DFT results

r2SCAN+rVV10 gives super-tetragonal FeBiO3 a computed band gap of 1.60 eV.
PBE+D3 gives CsLiZnF4 [P4/mmm] (at 2 GPa) a volume of 15.7 Å³/atom.
SevenNet-l3i5 (machine-learned potential) gives CoRuPd2Ge2 [No. 187] a formation energy of -0.21 eV/atom.
SevenNet-l3i5 (machine-learned potential) predicts that Cu2SnGeO6 [R3] (remark: without LO-TO splitting) has a highest zone-center phonon of 568 cm-1.
GGA-PBEsol predicts that Zn2HfBa [No. 123] (+2% uniaxial strain along [110]) has a volume of 22.9 Å³/atom.
vdW-DF gives AlIn5P6 [No. 115] (at 6 GPa) (remark: doubtful: the result may owe much to the strain of another method's geometry) an electron effective mass of 0.34 m_e.
PBE+D3(BJ) gives NbBiSe4 [No. 10] a formation energy of -0.49 eV/atom.
r²SCAN gives cooperite (PtS) (+3% biaxial strain in the (100) plane) (remark: without LO-TO splitting) a highest zone-center phonon of 434 cm-1.
GGA-PBE gives Al3AsSb2 [No. 44] (-1% biaxial strain in the (001) plane) a lattice constant a of 4.249 Å, a lattice constant b of 12.73 Å, a lattice constant c of 6.113 Å, a density of 4.010 g/cm³, a mean distance to the nearest neighbour of 2.552 Å and a shortest distance from Sb to its first shell of neighbours of 2.666 Å.
LDA gives a sheet of SnSc2Se2Te2 (remark: doubtful) an electron affinity of 5.30 eV.
PET-OMAD-S (machine-learned potential) gives Ta2CN [C2/m] a formation energy of -0.93 eV/atom.
PBE+D3(BJ) predicts that Cs3SbAsI9 [No. 156] has an electron effective mass of 0.23 m_e.
revPBE gives ZnPbSSe [R3m] an electron effective mass of 0.15 m_e.
r²SCAN gives NiPt2Fe [No. 123] a density of states within about 0.2 eV of the Fermi level of 0.573 states/eV per atom, a mean Fermi velocity of 4.349 10⁵ m/s, a spin polarisation near the Fermi level of -53.68 % and a largest spin moment on one atom of 3.446 μB.
Experiment gives FeP2 (oP6, Pnnm) a = 4.99 Å (on the paper's own axes). Experiment gives unstrained FeP2 (Pnnm) a density of 5.12 g/cm³ (X-ray). GGA-PBEsol gives zuktamrurite (FeP2) (+4.5% biaxial strain in the (001) plane) a lattice constant a of 5.144 Å, a lattice constant b of 5.836 Å, a lattice constant c of 2.637 Å, a density of 4.941 g/cm³, a mean distance to the nearest neighbour of 2.278 Å and a shortest distance from Fe to its first shell of neighbours of 2.278 Å.
GGA-PBEsol predicts that ordered SnSe0.25Te0.75 [No. 123] (-1.5% biaxial strain in the (001) plane) has a computed band gap of 0.00 eV.
GGA-PBEsol gives WMoO6 [P4/mmm] (at 5 GPa) a density of states within about 0.2 eV of the Fermi level of 0.079 states/eV per atom.
vdW-DF2 predicts that GeSb2S2Te2 [R-3m] has a volume of 30.5 Å³/atom.
PET-OMat-S+D3(BJ) (machine-learned potential) predicts that Zn2SeTe [P3m1] has an elastic constant C44 of 16.33 GPa.
GGA-PBE predicts that TaNbV2O10 [Amm2] (+1% biaxial strain in the (001) plane) (remark: doubtful) has a hole mass (harmonic mean over directions) of 2.093 m_e.
GGA-PBEsol gives ordered Si0.5Ge0.5 [No. 160] (+1% biaxial strain in the (0001) plane, other dimensions held) a computed smallest direct gap of 0.399 eV.
GGA-PBE predicts that CdZnTe2 [R3m] (-1.5% biaxial strain in the (0001) plane) has a computed smallest direct gap of 0.810 eV.
PBE+D3(BJ) predicts that BiSb [R3m] has a lowest optical phonon at the zone centre (negative if imaginary) of 87.88 cm⁻¹.
r²SCAN predicts that Zr3Sc [Pm-3m] has a volume of 23.5 Å³/atom.
RPBE predicts that SiGe2 [No. 187] (remark: doubtful: it includes the strain energy of another functional's geometry) has a formation energy of 0.06 eV/atom.
In the lab, unstrained TiC (rock-salt, Fm-3m) shows a bulk modulus of 242 GPa. GGA-PBEsol predicts that TiC [No. 216] (on the lattice of SnC) has a bulk modulus of 66 GPa.
GGA-PBEsol gives WNb2TaC4 [No. 25] (+4.5% biaxial strain in the (001) plane) a density of states within about 0.2 eV of the Fermi level of 0.704 states/eV per atom, an energy relative to the unstrained cell of 87.74 meV/atom and a mean in-plane stress, positive in tension of 26.20 GPa.
HSE06 predicts that Al2YBN4 [No. 156] has a computed smallest direct gap of 3.156 eV.
AM05 gives BaSrBi [Imm2] (-2.4% biaxial strain in the (100) plane) a volume of 39.7 Å³/atom.
r2SCAN+rVV10 gives FeMgO3 [No. 148] (+4.5% biaxial strain in the (0001) plane) a magnetic moment of 0.53 μB/atom.
PET-OMat-S (machine-learned potential) predicts that WCo2 [Fd-3m] has a formation energy of 0.02 eV/atom.
PBE+U gives MnZn2VF10 [P21/c] a lattice constant a of 7.868 Å, a lattice constant b of 6.148 Å, a lattice constant c of 8.621 Å and a β of the conventional cell of 116.2 °.